Simulation summary

At the HISS level, CdCo2Ge2 in P-3m1, no. 164 (remark: without LO-TO splitting) shows a top optical phonon of 306 cm⁻¹.
According to PET-OMat-S (machine-learned potential), Cd3SSe2 in I-4m2, no. 119 (remark: without LO-TO splitting) has a top optical phonon of 242 cm⁻¹.
At the PET-OMAD-S (machine-learned potential) level, Sr2Ag2Al in Immm (remark: without LO-TO splitting) shows a top optical phonon of 239 cm⁻¹.
According to r2SCAN meta-GGA, AlGa2P3 in I-4m2, no. 119 (pressure: 4.5 GPa) (remark: without LO-TO splitting) has a top optical phonon of 477 cm⁻¹.
According to HSE06 hybrid DFT, L10 PtV (+2% isotropic strain within the (001) plane) (remark: without LO-TO splitting) has a top optical phonon of 235 cm⁻¹.
According to r2SCAN meta-GGA, NiP4Ru4Zn3 in P-43m, no. 215 (remark: without LO-TO splitting) has a top optical phonon of 393 cm⁻¹.
According to r2SCAN meta-GGA, CrGaO8V2 in C2/m, no. 12 (remark: without LO-TO splitting) has a top optical phonon of 947 cm⁻¹.
At the DFT (PBEsol) level, Al3Co2Ni in C2/m, no. 12 (biaxially strained by -4.5% in the (001) plane, cell otherwise fixed) (remark: without LO-TO splitting) shows a top optical phonon of 489 cm⁻¹.